[PBEsol ΔSCF on r²SCAN+rVV10 geometries] bare RuAl(110), surface Ru atom (bonded to 6 Al and 4 Ru, and to O and C of the adsorbate; 0.1 Å above the adsorbate-free surface's top heavy atom; one of 3 alike) beside intact adsorbed tricarbonyl(1,3-cyclohexadiene)ruthenium, coverage 1.00 per nm² (remark: its lab check passed, but had no case like this): Ru 3d5/2 BE shift from the substrate signal = 0.27 eV